substitutional hydrogen on an oxygen site, H_O, in amorphous indium gallium zinc oxide (In:Ga:Zn = 1:3:2), mean of the values at the individual sites by HSE06 (relaxed in HSE06) + transition-state theory with r2SCAN prefactors (remark: a learned potential made the glass; not checked against measurements) → log10 of the lowest-barrier hop's rate per second (charge +1, H moves among the metals, at 100 °C) -9.5, log10 of the lowest-barrier hop's rate per second (charge +1, H moves among the metals, at 250 °C) -2.9, log10 of the lowest-barrier hop's rate per second (charge +1, H moves among the metals, at 400 °C) 0.7
a-Ga-Zn-O (Ga:Zn = 1:2) containing an H_i defect, mean of the values at the individual sites by DD-PBE0 + transition-state theory with r2SCAN prefactors (remark: a learned potential made the glass; not checked against measurements; in r2SCAN it would probably ionise first at some sites; a larger cell would probably lower r2SCAN's barrier at some sites) → log10 of the lowest-barrier hop's rate per second (charge -1, from H on metal to a hydroxyl, at 100 °C) -4.4, log10 of the lowest-barrier hop's rate per second (charge -1, from H on metal to a hydroxyl, at 250 °C) 0.6, log10 of the lowest-barrier hop's rate per second (charge -1, from H on metal to a hydroxyl, at 400 °C) 3.5